Computed values

[r2SCAN] ZnCdGa2O5 [R3m, rhombohedral], SL with (m, n) = (1, 1): energy of formation = -1.71 eV per atom
[PBEsol] La2TeSO2 [Aem2], 2 + 2 superlattice: energy of formation = -2.59 eV per atom
[rMS-RPBEl] TiFeIrGa [F-43m, cubic]: energy of formation = -0.69 eV per atom
[r2SCAN] gamma-molybdenum monocarbide: energy of formation = -0.21 eV per atom [experimental value: formation enthalpy -0.0435 eV/atom (simple hexagonal, 298 K)]
[PET-OMAD-S (machine-learned potential)] MoWB [P4/nbm, tetragonal], SL with (m, n) = (2, 2): energy of formation = -0.33 eV per atom
[PET-MAD-S 1.6 (machine-learned potential)] Mo3Rh [Pm-3n, cubic]: energy of formation = -0.03 eV per atom
[r²SCAN+D3(BJ)] HfSnS4 [C2/m, monoclinic]: energy of formation = -1.18 eV per atom
[r2SCAN] Sr2CdSi [Amm2, orthorhombic]: energy of formation = -0.38 eV per atom
[HSE06] MnFeAl4 [P4/mmm]: energy of formation = 0.05 eV per atom
[HSE06] Ag2Sb2TeSe [P21/c], 2 + 2 superlattice (remark: doubtful: it includes the strain energy of another functional's geometry): energy of formation = -0.14 eV per atom
[r2SCAN] Cs3RbSn4Bi2Sb2 [Pm, monoclinic], SL with (m, n) = (2, 2): energy of formation = -0.40 eV per atom
[r2SCAN] Ni3Si [Pm-3m]: energy of formation = -0.44 eV per atom [experimental value: formation enthalpy -149 kJ/mol, or -0.386 eV/atom (298 K)]
[optPBE-vdW] BaSi2 (barium silicide) [P6/mmm, hexagonal]: energy of formation = -0.35 eV per atom [experimental value: BaSi2 (Pnma): formation enthalpy -0.529 eV/atom (298 K)]
[RPA@r²SCAN] CdTiGa2 [P4/mmm]: energy of formation = -0.25 eV per atom
[SevenNet-0 (machine-learned potential)] TaSbRh6 [P4/mmm, tetragonal], SL with (m, n) = (1, 1): energy of formation = -0.46 eV per atom
[HSE06] FeRuAl2 [P4/mmm] (remark: doubtful): energy of formation = -0.52 eV per atom
[PET-OMAD-S (machine-learned potential)] NbVReMoB4 [Cm, monoclinic], SL with (m, n) = (1, 1): energy of formation = -0.65 eV per atom
[PET-OMat-S (machine-learned potential)] Mo2IrCo [I4/mmm, tetragonal]: energy of formation = -0.14 eV per atom
[r2SCAN] CsKAgF5 [Pmm2], 2 + 2 superlattice: energy of formation = -2.15 eV per atom
[WC] SrAuSi [P-6m2, hexagonal]: energy of formation = -0.67 eV per atom
[PET-OMAD-S (machine-learned potential)] Ca2Cu2BiSb [P-4m2, tetragonal], SL with (m, n) = (2, 2): energy of formation = -0.57 eV per atom
[SOGGA] Cr2Mn3In [P4/mmm, tetragonal]: energy of formation = 0.09 eV per atom
[r²SCAN+D3(BJ)] HfTaO4 [P2/m, monoclinic]: energy of formation = -3.02 eV per atom
[PET-MAD-S 1.6+D3(BJ) (machine-learned potential)] Mg2Sn2SbPAs2 [P1, triclinic], SL with (m, n) = (1, 1): energy of formation = -0.33 eV per atom